Simulation summary

Within r2SCAN, monoclinic Ca2HfZrP4 (space group P2/m, no. 10) is found to have a real part of the relative permittivity at 633 nm of 4.4 and an imaginary part of the dielectric function at 633 nm of 16.

orthorhombic Hf3GaC (space group Cmcm, no. 63) was studied in r2SCAN, where its real part of the relative permittivity at 633 nm equals 5.8 and its imaginary part of the dielectric function at 633 nm equals 16.

cubic Y2RuIr (space group Fm-3m, no. 225) was studied in r2SCAN, where its real part of the relative permittivity at 633 nm equals -5.6 and its imaginary part of the dielectric function at 633 nm equals 8.5.

orthorhombic Sc4PS2 (space group Cmcm, no. 63) was studied in r2SCAN, where its real part of the relative permittivity at 633 nm equals -1.1 and its imaginary part of the dielectric function at 633 nm equals 11.

orthorhombic Pt6CuAl5 (space group Immm, no. 71) was studied in r2SCAN, where its real part of the relative permittivity at 633 nm equals -1.5 and its imaginary part of the dielectric function at 633 nm equals 9.0.

Within r2SCAN, tetragonal LaAl8 (space group I4/mmm, no. 139) is found to have a real part of the relative permittivity at 633 nm of -29 and an imaginary part of the dielectric function at 633 nm of 31.

Within r2SCAN, orthorhombic YCo2Al (space group Pmma, no. 51) is found to have a real part of the relative permittivity at 633 nm of 0.02 and an imaginary part of the dielectric function at 633 nm of 22.

orthorhombic Sc3HfNi2 (space group Pmc2_1, no. 26) was studied in r2SCAN, where its real part of the relative permittivity at 633 nm equals 3.7 and its imaginary part of the dielectric function at 633 nm equals 19.

Within r2SCAN, LaIr3Al2 (space group P6/mmm) is found to have a real part of the relative permittivity at 633 nm of -4.4 and an imaginary part of the dielectric function at 633 nm of 14.

Within r2SCAN, hexagonal CaNi3PdB (space group P6/mmm, no. 191) is found to have a real part of the relative permittivity at 633 nm of -3.6 and an imaginary part of the dielectric function at 633 nm of 21.

Within r2SCAN, MgPd15Bi4 (space group P4/mmm) is found to have a real part of the relative permittivity at 633 nm of -5.8 and an imaginary part of the dielectric function at 633 nm of 39.

orthorhombic Y6Cu5 (space group Immm, no. 71) was studied in r2SCAN, where its real part of the relative permittivity at 633 nm equals -4.3 and its imaginary part of the dielectric function at 633 nm equals 8.5.

Within r2SCAN, Y2RhSn (space group P4/mmm) is found to have a real part of the relative permittivity at 633 nm of -0.14 and an imaginary part of the dielectric function at 633 nm of 22.

Within r2SCAN, orthorhombic NiRhAs (space group Pnma, no. 62) is found to have a real part of the relative permittivity at 633 nm of 3.4 and an imaginary part of the dielectric function at 633 nm of 21.

orthorhombic MgCuAl (space group Amm2, no. 38) was studied in r2SCAN, where its real part of the relative permittivity at 633 nm equals -22 and its imaginary part of the dielectric function at 633 nm equals 31.

orthorhombic Hf4ZrN6 (space group Cmcm, no. 63) was studied in r2SCAN, where its real part of the relative permittivity at 633 nm equals 1.7 and its imaginary part of the dielectric function at 633 nm equals 2.4.

Within r2SCAN, CrFeAl2 (space group Fm-3m) is found to have a real part of the relative permittivity at 633 nm of 6.4 and an imaginary part of the dielectric function at 633 nm of 12.

Within r2SCAN, Hf4AuC2N (space group R-3m) is found to have a real part of the relative permittivity at 633 nm of -0.24 and an imaginary part of the dielectric function at 633 nm of 8.9.

Within r2SCAN, monoclinic Rh2PtZn (space group Cm, no. 8) is found to have a real part of the relative permittivity at 633 nm of -14 and an imaginary part of the dielectric function at 633 nm of 30.

tetragonal Sr2Rh3CuSb4 (space group P-4m2, no. 115) was studied in r2SCAN, where its real part of the relative permittivity at 633 nm equals -4.5 and its imaginary part of the dielectric function at 633 nm equals 8.1.

Within r2SCAN, tetragonal ScPd5Zn2 (space group I4/mmm, no. 139) is found to have a real part of the relative permittivity at 633 nm of 3.8 and an imaginary part of the dielectric function at 633 nm of 22.

orthorhombic La2YAl3 (space group Cmmm, no. 65) was studied in r2SCAN, where its real part of the relative permittivity at 633 nm equals -8.3 and its imaginary part of the dielectric function at 633 nm equals 27.

tetragonal Sc2Mg2IrIn6 (space group P4/mmm, no. 123) was studied in r2SCAN, where its real part of the relative permittivity at 633 nm equals -4.4 and its imaginary part of the dielectric function at 633 nm equals 22.

Within r2SCAN, tetragonal ZnSc5Se4 (space group I4/m, no. 87) is found to have a real part of the relative permittivity at 633 nm of -1.5 and an imaginary part of the dielectric function at 633 nm of 11.

Within r2SCAN, monoclinic La2IrAg (space group P2_1/m, no. 11) is found to have a real part of the relative permittivity at 633 nm of 3.5 and an imaginary part of the dielectric function at 633 nm of 17.

Within r2SCAN, monoclinic Y4GeAsS2 (space group P2/m, no. 10) is found to have a real part of the relative permittivity at 633 nm of 5.6 and an imaginary part of the dielectric function at 633 nm of 7.6.

Within r2SCAN, tetragonal MgAg4Al2 (space group I4/mmm, no. 139) is found to have a real part of the relative permittivity at 633 nm of -11 and an imaginary part of the dielectric function at 633 nm of 25.

tetragonal LaIrAuSn2 (space group P4/nmm, no. 129) was studied in r2SCAN, where its real part of the relative permittivity at 633 nm equals -1.5 and its imaginary part of the dielectric function at 633 nm equals 13.

orthorhombic SrScSi4 (space group Pbam, no. 55) was studied in r2SCAN, where its real part of the relative permittivity at 633 nm equals -4.8 and its imaginary part of the dielectric function at 633 nm equals 14.

Within r2SCAN, HfNbRu2 (space group Fm-3m) is found to have a real part of the relative permittivity at 633 nm of 13 and an imaginary part of the dielectric function at 633 nm of 23.

Within r2SCAN, FeSn2 (space group I4/mcm) is found to have a real part of the relative permittivity at 633 nm of 12 and an imaginary part of the dielectric function at 633 nm of 44.

tetragonal Au4InSn2Bi (space group I4/mmm, no. 139) was studied in r2SCAN, where its real part of the relative permittivity at 633 nm equals -30 and its imaginary part of the dielectric function at 633 nm equals 18.